bare molybdenum(110), hexafluoroacetylacetone (enol) adsorbed, supercell area of 1.12 nm² by transition-state theory on optB88-vdW//r2SCAN+rVV10 (remark: not checked against measurements) -> activation energy of non-dissociative desorption at 250 °C (Arrhenius) 3.17 eV, log10 k$_{des}$ (k$_{des}$ in s⁻¹) for desorption of the intact molecule at 150 °C -18.3, log10 k$_{des}$ (k$_{des}$ in s⁻¹) for desorption of the intact molecule at 250 °C -11.1, log10 k$_{des}$ (k$_{des}$ in s⁻¹) for desorption of the intact molecule at 350 °C -6.2, log10 k$_{des}$ (k$_{des}$ in s⁻¹) for desorption of the intact molecule at 450 °C -2.7
Cl + Cr system (two neutral atoms in free space), lowest-lying state found, taken as positive with the positive pole at Cr by scalar-relativistic r2SCAN -> dipole moment at a separation of 0.5 Å 3.14 D, dipole moment at a separation of 0.6 Å 2.35 D, dipole moment at a separation of 0.7 Å 2.26 D, dipole moment at a separation of 0.8 Å 1.94 D, dipole moment at a separation of 0.9 Å 2.11 D, dipole moment at a separation of 1 Å 1.53 D